Computed values

Crystal & Space group & System & Functional & Remark & Result \\
\hline
cobalt metal (Co) & Fm$\bar{3}$m & in tension along [111], other stresses relaxed & RPBE & the same calculation in PBEsol missed its lab check; the functionals may not fail in the same way; in PBEsol an instability sets in before the peak & theoretical tensile strength, taken at the first true-stress peak 32.6 GPa \\
α-quartz silicon dioxide & P3$_{2}$21 & Ge replacing Si neighboring an interstitial Li atom, charge 0, spin 1/2, about C1 symmetry, nucleus: Li with 4 O at 1.83 to 2.00 Å and 1 Si at 2.58 Å, part of the defect, 2.75 Å from the atom with the most spin & DFT-HSE06 & this charge is never the stable one & contact hyperfine coupling to the lithium-7 nucleus 0.35 MHz; anisotropic ⁷Li hyperfine constant b (A∥ = a + 2b) 1.07 MHz; ⁷Li quadrupole coupling constant (QCC) -0.15 MHz; Voronoi spin population of the atom 0.002 electrons \\
layer of atomically adsorbed P on θ-CuAl$_{2}$(101) terminated by both Al and Cu & - & 1.41 nm² cell & optB88-vdW//rev-vdW-DF2 & not checked against measurements; the surface itself rearranges & integral formation energy per adsorbate at 6.4 nm⁻², PH$_{3}$(g)/H$_{2}$(g) references -0.79 eV; integral formation energy per adsorbate at 8.5 nm⁻², PH$_{3}$(g)/H$_{2}$(g) references -0.70 eV \\
wurtzite Al$_{0.86}$B$_{0.14}$N(0001) film sandwiched between two Ir(111) electrodes under short-circuit boundary conditions & - & 8 cation planes thick, ordered alloy with zigzag chains of the rarer cation, fcc Ir strained to fit the film, abrupt single-domain model & PBEsol on r²SCAN+rVV10 geometries & the same calculation in r2SCAN+rVV10 missed its lab check; includes any change in the interface's bonding & n-type SBH difference between polarization states (away from minus toward the electrode) 0.60 eV \\
H2O2 adsorbed on bare wurtzite ZnO(10-10) & - & coverage 0.75 per nm², intact & ωB97M-V//r²SCAN+rVV10 & - & ΔE$_{ads}$ (negative means binding) -1.49 eV \\
otherwise H-covered Si(110) & - & band of the scissor of SiH2 bonded to C and Ge (one mode per cell) at the reacting site after the step SiH3CH3(g) → SiH2CH3* + H* (at two bonded surface atoms (bare Ge and bare Ge)), 1.3 nm² cell & DFT-PBEsol & not checked against measurements; the product may have lower forms & I$_{IR}$ per cell (E ⊥ surface) 1.4 km/mol \\
Si$_{3}$H$_{8}$_ads + I_ads → SiH$_{3}$SiH$_{2}$SiH$_{2}$_ads + HI_ads on mixed Mo/Si-terminated tetragonal MoSi$_{2}$(110) & - & - & optB88-vdW//rev-vdW-DF2 & the same calculation in rev-vdW-DF2 missed its lab check; an adsorbate has partly split; the top lies below the separated reactants or products & activation barrier from reactants adsorbed at infinite separation 1.13 eV \\
clean Ru(0001) & - & C atom (bonded to O and S) of intact adsorbed COS, coverage 0.99 per nm² & r²SCAN+rVV10 & at best metastable, as a reacted form is lower & r(C-O) 1.15 Å; r(C-S) 1.59 Å; z − z(top heavy atom of the adsorbate-free surface) 3.0 Å \\